Computed values

| Compound | Symmetry | Case | Functional | Remark | Result |
|---|---|---|---|---|---|
| Ag₃SeF₈ | C222, orthorhombic | (111) slab, F-terminated, with Ag beneath | r2SCAN | - | WF 6.20 eV |
| Ag₂GeTe₂S | Cmc2₁, orthorhombic | substitutional strontium impurity at the silver site (SrAg) | r2SCAN+rVV10 with HSE06 band edges | - | N_unpaired (q = +1) 0.00; N_unpaired (q = 0) 1; N_unpaired (q = -1) 0.00 |
| Ca₃NbO₆ | P2₁/c, monoclinic | (001) slab, terminated by half a plane of O, with O and Ca beneath | r2SCAN | - | WF 4.76 eV |
| CuFeO(PO₄) | Pnma, orthorhombic | (001) slab, terminated by 2 O, with Fe beneath | r2SCAN+U | - | outward relaxation of surface O atoms relative to the slab center 0.04 angstrom |
| polar orthorhombic zirconia | - | copper at an interstitial site (Cuᵢ) | r2SCAN with HSE06 band edges | further charges may be stable | N_unpaired (q = +3) 0.00; N_unpaired (q = +2) 1; N_unpaired (q = +1) 0.00; N_unpaired (q = -1) 0.00 |
| baddeleyite-type TiO2 | P21/c | O vacancy, site 4e at 0.44 0.18 0.65, in the growth that favours it most | r2SCAN with HSE06 band edges | further charges may be stable | formation energy (E_F = E_g/2) -0.45 eV |
| Ca₂Ta₂O₇ (calcium pyrotantalate) | Fd3̄m, cubic | (110) slab, terminated by half a plane of O, with half a plane of CaTa, half a plane of O and CaTaO₃ beneath, from the bulk band edges | HSE06 | - | E_vac − E_CBM 2.41 eV |
| AgInW2O8 | P2/c | (110) surface, ending in O over O, WO, In and O, from the bulk band edges | r2SCAN | - | ionisation energy 7.17 eV |